We ran PBE0 on ZrWO5 (I4mm) (on the lattice of TiWO5) and found that its calculated band gap is 3.7 eV.